Calculated properties

loss of one O atom from adsorbed MoOI to the Mo(111) surface, leaving MoI* and O*; RPBE//rev-vdW-DF2; activation barrier from the adsorbed reactant 0.76 eV
reaction Ru(dmpd)* → Ru(CH3C(CH)CHC(CH2)CH3)* + H* on Ru(10-15), dmpd: 2,4-dimethylpentadienyl; r2SCAN+rVV10//rev-vdW-DF2 (remark: the same calculation in rev-vdW-DF2 missed its lab check); activation barrier from the adsorbed reactant 0.87 eV